Computed values

r2SCAN meta-GGA gives Sc6Ir5Cu in Immm a PDOS(EF) of scandium 3d orbitals per eV per atom of Sc of 0.33, a PDOS(EF) of iridium 5d orbitals per eV per atom of Ir of 0.20 and a PDOS(EF) of copper 3d orbitals per eV per atom of Cu of 0.18.
r²SCAN+rVV10 shifted to the HSE06 gap predicts that LiHgI3 in Cmc21 has an index of refraction along a at a wavelength of 589 nm of 2.31, a refractive index for 589 nm light polarised parallel to the b-axis of 2.32 and a nc(589 nm) of 2.52.
r2SCAN meta-GGA gives Ta5Ti in P2_1/m an ε2^inter(3 eV) of 15 and an ε2^inter(5 eV) of 17.
r2SCAN meta-GGA gives AuAgHf4N2 in Amm2 a PDOS(EF) of hafnium 5d orbitals per eV per atom of Hf of 0.39, a PDOS(EF) of silver 4d orbitals per eV per atom of Ag of 0.035, a PDOS(EF) of gold 5d orbitals per eV per atom of Au of 0.053 and a PDOS(EF) of nitrogen 2p orbitals per eV per atom of N of 0.047.